Simulation summary

RPBE//rev-vdW-DF2 gives the reaction CH3NC(CH2)NCH* → CH3NCCH2* + HCN* on Ru(10-11) an activation barrier relative to the adsorbed reactant of 0.52 eV.
optB88-vdW//rev-vdW-DF2 gives the reaction Ti(N(CH3)2)* → Ti(CH3NCH2)* + H* on Si-terminated TiSi(210) (axes b < c < a) (remark: the same calculation in rev-vdW-DF2 missed its lab check; the barrier may be too low, as DFT didn't follow the whole path) an activation barrier relative to the adsorbed reactant of 0.84 eV.